Q: What does optB88-vdW give for Hf2SnS2Se4 in P3m1 (biaxial ε∥ = -1.5%, (0001) plane)?
A: The energy relative to the unstrained cell is 5.261 meV/atom and the mean in-plane stress, positive in tension is -2.300 GPa.

Q: What does DFT (PBEsol) give for MgGeN2 in R-3m (+1.5% biaxial strain in the (10-10) plane)?
A: The volume is 9.7 Å³/atom.

Task: estimate the AM05 result for CaSiTeO6 in P-6c2 (uniaxially strained by +3% along [0001]).
Answer: volume 12.3 Å³/atom

Task: estimate the PET-MAD-S 1.6+D3(BJ) (machine-learned potential) result for AcZn2PN4 in I-42m (biaxial ε∥ = +2.25%, (100) plane).
Answer: energy relative to the unstrained cell 8.512 meV/atom and mean in-plane stress, positive in tension 4.773 GPa